Relaxed structures from a DFT study of these cases:
- tricarbonyl(trimethylenemethane)ruthenium adsorbed on a full inhibitor layer of ethanol (bound by EtOH + OH* → C2H5O* + H2O; 3.4 per nm²) on amorphous MoO3 with 4.1 OH per nm² (a model of molybdenum's native oxide)
- the reaction O-H* + Ru(tmm)(CO)3 → O-Ru(CO)3(tmm·H)* (Ru(tmm)(CO)3 = tricarbonyl(trimethylenemethane)ruthenium) at a full inhibitor layer of ethanol (bound by EtOH + OH* → C2H5O* + H2O; 3.4 per nm²) on amorphous MoO3 with 4.1 OH per nm² (a model of molybdenum's native oxide)
- the reaction Ru(tmm)(CO)3 → Ru(tmm)(CO)2* + CO (Ru(tmm)(CO)3 = tricarbonyl(trimethylenemethane)ruthenium) at a full inhibitor layer of ethanol (bound by EtOH + OH* → C2H5O* + H2O; 3.4 per nm²) on amorphous MoO3 with 4.1 OH per nm² (a model of molybdenum's native oxide)
- the reaction [C2H5O]* + Ru(tmm)(CO)3 → [C2H5O]Ru(tmm)(CO)2* + CO (Ru(tmm)(CO)3 = tricarbonyl(trimethylenemethane)ruthenium) at a full inhibitor layer of ethanol (bound by EtOH + OH* → C2H5O* + H2O; 3.4 per nm²) on amorphous MoO3 with 4.1 OH per nm² (a model of molybdenum's native oxide)
- tricarbonyl(trimethylenemethane)ruthenium adsorbed on a full inhibitor layer of ethanol (bound by EtOH + OH* → C2H5O* + H2O; 3.4 per nm²), less one molecule per cell, on amorphous MoO3 with 4.1 OH per nm² (a model of molybdenum's native oxide)
- the reaction O-H* + Ru(tmm)(CO)3 → O-Ru(CO)3(tmm·H)* (Ru(tmm)(CO)3 = tricarbonyl(trimethylenemethane)ruthenium) at a full inhibitor layer of ethanol (bound by EtOH + OH* → C2H5O* + H2O; 3.4 per nm²), less one molecule per cell, on amorphous MoO3 with 4.1 OH per nm² (a model of molybdenum's native oxide)
- the reaction Ru(tmm)(CO)3 → Ru(tmm)(CO)2* + CO (Ru(tmm)(CO)3 = tricarbonyl(trimethylenemethane)ruthenium) at a full inhibitor layer of ethanol (bound by EtOH + OH* → C2H5O* + H2O; 3.4 per nm²), less one molecule per cell, on amorphous MoO3 with 4.1 OH per nm² (a model of molybdenum's native oxide)
- the reaction [C2H5O]* + Ru(tmm)(CO)3 → [C2H5O]Ru(tmm)(CO)2* + CO (Ru(tmm)(CO)3 = tricarbonyl(trimethylenemethane)ruthenium) at a full inhibitor layer of ethanol (bound by EtOH + OH* → C2H5O* + H2O; 3.4 per nm²), less one molecule per cell, on amorphous MoO3 with 4.1 OH per nm² (a model of molybdenum's native oxide)

They can include metastable forms and reference structures, such as a clean host or a free molecule. Learned potentials proposed many of the starting structures, and made any amorphous part.

A slab (C15H28Mo24O78Ru), relaxed in r2SCAN+rVV10 with the first 43 atoms held:
146
Lattice="13 0 0 -6.5 11.2583 0 0 0 30" pbc="T T F"
O -2.151 4.494 6
O -0.95 9.185 7.229
O 8.567 1.091 7.396
Mo -2.117 4.834 7.626
O -1.539 6.527 7.747
O 6.435 5.624 7.984
O 9.152 5.327 8.115
O -0.499 4.087 8.322
O 10.257 3.019 8.43
O 5.813 8.746 8.506
O 2.169 2.164 8.592
O 3.189 4.625 8.637
Mo -1.074 8.255 8.609
O 0.763 7.199 8.722
Mo 8.963 1.84 8.828
O 2.924 8.847 8.979
O 7.749 3.328 9.081
Mo 7.602 5.463 9.164
O -2.623 8.65 9.317
O 4.824 2.537 9.488
Mo 2.947 3.269 9.6
O 0.022 9.267 9.84
O 9.829 0.616 9.915
O -0.38 1.605 9.937
O 7.693 7.056 9.885
Mo 1.635 8.255 9.87
Mo -0.291 3.282 9.985
O -5.095 9.765 10.029
O 7.378 1.193 10.089
Mo 6.277 8.704 10.109
O -2.503 11.09 10.23
Mo 6.331 2.698 10.397
O 1.331 3.843 10.587
O 6.424 4.612 10.554
O -1.199 6.78 10.633
O 5.244 7.024 10.683
O 5.21 9.742 10.908
Mo -3.538 9.984 10.949
O 9.081 5.018 10.977
O -1.529 3.874 11.064
O 2.178 7.141 11.236
O 3.85 4.557 11.278
O 2.118 9.838 11.312
O 3.036 2.065 11.463
Mo 9.017 0.253 11.627
O 9.077 2.457 11.702
Mo 4.875 5.788 11.889
O -2.721 8.575 12.006
O 5.988 2.469 12.059
Mo 9.673 4.04 12.291
Mo -1.499 7.242 12.256
O -4.086 10.904 12.337
O 7.139 8.259 12.353
O 10.297 0.194 12.698
O 0.175 7.834 12.673
O 7.525 0.52 12.841
O -2.12 5.743 12.934
O 6.158 5.18 13.02
Mo 2.757 1.711 13.147
O 0.855 1.983 13.07
O 3.896 6.699 13.089
Mo 1.97 7.292 13.2
O 11.066 3.054 13.526
O 4.58 0.808 13.554
O 8.599 4.379 13.639
O 3.273 3.127 13.896
Mo 6.27 1.213 13.965
O 1.486 5.979 14.14
Mo 7.196 8.341 14.087
O 2.284 8.653 14.19
Mo -0.519 2.271 14.302
O -1.62 7.944 14.499
O 6.51 2.925 14.592
O -4.403 9.193 14.611
O 5.771 9.185 14.726
Mo 6.746 4.824 14.84
O 7.358 6.653 14.804
O 2.283 0.747 14.95
O 12.061 0.783 15.111
H 3.054 9.741 15.066
H -2.036 5.324 15.32
O 6.593 0.337 15.367
O 0.074 3.327 15.487
O 5.236 5.092 15.495
O 3.542 10.335 15.697
O -2.325 10.254 15.847
Mo -1.987 8.425 16.117
O 3.078 7.009 16.329
Mo -4.079 10.878 16.327
O 7.691 4.538 16.449
C -1.877 5.619 16.36
H -0.819 5.9 16.451
Mo 5.206 10.229 16.455
O -2.714 6.758 16.635
O -5.857 10.437 16.597
H 3.175 4.492 16.739
H 9.938 3.925 16.988
C 2.272 7.474 16.977
O -0.506 8.443 17.049
H 4.718 2.58 17.084
C -2.209 4.507 17.333
O 5.07 8.801 17.339
O -3.666 8.994 17.273
H 2.294 3.116 17.409
H -1.352 3.843 17.414
H 7.5 8.038 17.368
H -0.653 11.118 17.446
H -0.53 1.999 17.539
H 1.743 10.891 17.485
C 3.063 3.86 17.618
O 2.741 0.612 17.657
O 11.504 0.213 17.796
C 4.354 3.151 17.945
C -4.62 8.201 17.999
Mo 7.198 4.043 18.206
H -4.167 7.234 18.2
C -0.728 1.279 18.338
O 5.357 4.122 18.332
H -2.428 4.913 18.322
Ru 1.117 8.138 18.388
C 1.703 10.341 18.418
O 7.733 2.461 18.515
H 2.744 4.467 18.469
C -0.746 10.911 18.509
H 0.233 0.861 18.655
H -1.67 10.368 18.709
H 4.231 2.464 18.783
C 0.411 6.432 18.922
H 5.691 0.615 19.028
H 2.629 10.332 18.982
H -5.483 9.853 19.104
C 0.456 10.236 19.073
H 10.54 2.252 19.171
O 7.876 5.097 19.346
O 0.061 5.433 19.346
C -5.003 8.891 19.288
C 11.519 1.896 19.494
C 2.573 7.884 19.506
H 7.298 8.255 19.835
H -0.917 2.743 19.888
H -4.123 9.054 19.914
C 0.289 9.329 20.143
O 3.471 7.725 20.192
H 11.379 1.167 20.293
H -0.719 9.148 20.498
H 1.063 9.206 20.891

A slab (C15H28Mo24O78Ru), relaxed in r2SCAN+rVV10 with the first 43 atoms held:
146
Lattice="13 0 0 -6.5 11.2583 0 0 0 30" pbc="T T F"
O -2.151 4.494 6
O -0.95 9.185 7.229
O 8.567 1.091 7.396
Mo -2.117 4.834 7.626
O -1.539 6.527 7.747
O 6.435 5.624 7.984
O 9.152 5.327 8.115
O -0.499 4.087 8.322
O 10.257 3.019 8.43
O 5.813 8.746 8.506
O 2.169 2.164 8.592
O 3.189 4.625 8.637
Mo -1.074 8.255 8.609
O 0.763 7.199 8.722
Mo 8.963 1.84 8.828
O 2.924 8.847 8.979
O 7.749 3.328 9.081
Mo 7.602 5.463 9.164
O -2.623 8.65 9.317
O 4.824 2.537 9.488
Mo 2.947 3.269 9.6
O 0.022 9.267 9.84
O 9.829 0.616 9.915
O -0.38 1.605 9.937
O 7.693 7.056 9.885
Mo 1.635 8.255 9.87
Mo -0.291 3.282 9.985
O -5.095 9.765 10.029
O 7.378 1.193 10.089
Mo 6.277 8.704 10.109
O -2.503 11.09 10.23
Mo 6.331 2.698 10.397
O 1.331 3.843 10.587
O 6.424 4.612 10.554
O -1.199 6.78 10.633
O 5.244 7.024 10.683
O 5.21 9.742 10.908
Mo -3.538 9.984 10.949
O 9.081 5.018 10.977
O -1.529 3.874 11.064
O 2.178 7.141 11.236
O 3.85 4.557 11.278
O 2.118 9.838 11.312
O 3.037 2.066 11.463
Mo 9.019 0.253 11.629
O 9.081 2.457 11.701
Mo 4.875 5.787 11.889
O -2.72 8.576 12.008
O 5.989 2.47 12.06
Mo 9.675 4.041 12.29
Mo -1.498 7.242 12.256
O 7.143 8.259 12.346
O -4.085 10.905 12.336
O 10.301 0.193 12.697
O 0.175 7.833 12.673
O 7.529 0.524 12.844
O -2.12 5.744 12.935
O 6.16 5.183 13.019
Mo 2.758 1.711 13.148
O 0.857 1.982 13.07
O 3.896 6.698 13.09
Mo 1.97 7.285 13.2
O 11.069 3.055 13.527
O 4.582 0.809 13.555
O 8.599 4.376 13.639
O 3.274 3.128 13.896
Mo 6.271 1.217 13.966
O 1.482 5.967 14.131
Mo 7.199 8.341 14.079
O 2.279 8.641 14.199
Mo -0.518 2.269 14.302
O -1.615 7.943 14.505
O 6.506 2.93 14.593
O -4.405 9.201 14.601
O 5.771 9.178 14.717
Mo 6.753 4.829 14.839
O 7.373 6.653 14.798
O 2.284 0.749 14.954
O 12.061 0.779 15.108
H 3.048 9.733 15.063
H -1.975 5.337 15.328
O 6.594 0.343 15.369
O 0.077 3.321 15.49
O 5.244 5.108 15.494
O 3.54 10.335 15.683
O -2.326 10.252 15.852
Mo -1.982 8.424 16.123
O 3.059 6.986 16.336
Mo -4.083 10.873 16.326
O 7.694 4.537 16.449
C -1.846 5.618 16.377
Mo 5.202 10.224 16.446
H -0.792 5.902 16.501
O -2.693 6.751 16.646
O -5.861 10.43 16.59
H 3.194 4.456 16.692
H 9.954 3.916 16.95
C 2.262 7.463 16.986
H 4.722 2.541 17.093
O -0.5 8.448 17.055
C -2.202 4.493 17.324
H 7.486 8.036 17.343
O 5.061 8.792 17.324
O -3.674 8.981 17.261
H 2.297 3.096 17.372
H -1.347 3.828 17.419
H -0.661 11.112 17.443
H -0.523 1.984 17.546
H 1.737 10.885 17.458
C 3.067 3.841 17.58
O 2.733 0.598 17.663
O 11.498 0.203 17.79
C 4.349 3.131 17.937
C -4.633 8.184 17.976
Mo 7.195 4.03 18.201
H 8.814 7.21 18.163
C 12.268 1.264 18.342
O 5.353 4.102 18.321
H -2.446 4.885 18.313
H 2.738 4.464 18.414
Ru 1.12 8.147 18.397
C 1.707 10.346 18.398
O 7.737 2.45 18.505
C -0.742 10.918 18.51
H 0.224 0.84 18.667
H -1.663 10.376 18.727
H 4.21 2.46 18.787
H 5.7 0.628 19.017
C 0.401 6.451 18.951
H 2.639 10.347 18.953
H -5.484 9.826 19.104
C 0.467 10.25 19.068
H 10.533 2.242 19.162
O 7.865 5.082 19.348
C -5.013 8.857 19.275
O 0.038 5.46 19.383
C 11.508 1.882 19.492
C 2.582 7.895 19.508
H 7.282 8.219 19.81
H -0.928 2.726 19.892
H -4.133 9.002 19.905
O 3.483 7.742 20.192
C 0.313 9.358 20.151
H 11.359 1.153 20.289
H -0.691 9.183 20.522
H 1.097 9.242 20.89

A slab (C8H22Mo24O75), relaxed in r2SCAN+rVV10 with the first 43 atoms held:
129
Lattice="13 0 0 -6.5 11.2583 0 0 0 27.5" pbc="T T F"
O -2.151 4.494 6
O -0.95 9.185 7.229
O 8.567 1.091 7.396
Mo -2.117 4.834 7.626
O -1.539 6.527 7.747
O 6.435 5.624 7.984
O 9.152 5.327 8.115
O -0.499 4.087 8.322
O 10.257 3.019 8.43
O 5.813 8.746 8.506
O 2.169 2.164 8.592
O 3.189 4.625 8.637
Mo -1.074 8.255 8.609
O 0.763 7.199 8.722
Mo 8.963 1.84 8.828
O 2.924 8.847 8.979
O 7.749 3.328 9.081
Mo 7.602 5.463 9.164
O -2.623 8.65 9.317
O 4.824 2.537 9.488
Mo 2.947 3.269 9.6
O 0.022 9.267 9.84
O 9.829 0.616 9.915
O -0.38 1.605 9.937
O 7.693 7.056 9.885
Mo 1.635 8.255 9.87
Mo -0.291 3.282 9.985
O -5.095 9.765 10.029
O 7.378 1.193 10.089
Mo 6.277 8.704 10.109
O -2.503 11.09 10.23
Mo 6.331 2.698 10.397
O 1.331 3.843 10.587
O 6.424 4.612 10.554
O -1.199 6.78 10.633
O 5.244 7.024 10.683
O 5.21 9.742 10.907
Mo -3.538 9.984 10.949
O 9.081 5.018 10.977
O -1.529 3.874 11.064
O 2.178 7.141 11.236
O 3.85 4.557 11.278
O 2.118 9.838 11.312
O 3.026 2.066 11.45
Mo 9.007 0.255 11.623
O 9.067 2.459 11.687
Mo 4.906 5.76 11.879
O -2.717 8.584 11.977
O 5.989 2.466 12.058
Mo 9.669 4.032 12.284
Mo -1.502 7.245 12.251
O 7.219 8.237 12.348
O -4.092 10.902 12.34
O 10.304 0.213 12.671
O 7.52 0.519 12.843
O 0.179 7.724 12.751
O 0.831 2.021 13.024
O -2.157 5.785 12.962
Mo 2.737 1.715 13.135
O 6.129 5.107 13.059
O 3.919 6.663 13.084
Mo 1.96 7.051 13.215
O 11.059 3.088 13.51
O 4.555 0.812 13.552
O 8.586 4.367 13.622
O 1.472 5.565 13.831
O 3.272 3.123 13.883
Mo 6.254 1.168 13.983
Mo 7.227 8.325 14.082
Mo -0.54 2.261 14.264
O -1.708 8.221 14.394
O 2.171 8.164 14.508
O 6.524 2.86 14.641
O 5.792 9.204 14.621
O -4.359 9.122 14.692
O 7.305 6.637 14.797
O 2.153 0.786 14.916
Mo 6.776 4.779 14.859
O 11.97 0.752 15.001
H 2.946 9.471 15.035
O 6.54 0.209 15.336
O 3.426 10.271 15.385
O 0.029 3.257 15.506
O 5.313 5.014 15.627
H -1.198 6.046 15.587
H -2.673 5.091 15.797
O -2.444 10.449 15.852
Mo -2.148 8.656 15.991
O 7.894 4.485 16.343
C -2.015 5.818 16.278
Mo 5.024 10.235 16.284
Mo -4.274 11.015 16.378
O -2.829 6.995 16.523
H 0.19 9.15 16.604
O -6.004 10.516 16.568
O -0.561 8.636 16.94
H 4.784 2.659 16.985
O 4.915 8.799 17.141
H 10.786 2.172 17.235
O -3.739 9.196 17.317
H -0.854 4.456 17.428
H 7.489 8.123 17.403
H 3.59 4.79 17.536
O 11.177 0.205 17.593
H -0.526 1.782 17.617
C -1.476 5.335 17.605
O 2.489 0.823 17.653
O 8.065 1.937 17.753
H 2.572 3.371 17.83
C 11.433 1.573 17.886
C 4.654 2.988 18.022
Mo 7.62 3.556 17.977
H -0.853 6.103 18.066
C -4.665 8.375 18.052
C 3.465 3.905 18.158
H -2.287 5.08 18.287
H -4.148 7.451 18.307
O 5.844 3.701 18.439
H 4.567 2.105 18.657
H -5.675 10.008 19.057
H 3.333 4.211 19.196
O 8.583 4.229 19.198
C 11.156 1.838 19.345
C -5.127 9.097 19.297
H 10.119 1.602 19.584
H 11.326 2.893 19.562
H 7.208 8.439 19.859
H -4.277 9.353 19.93
H 11.815 1.24 19.975
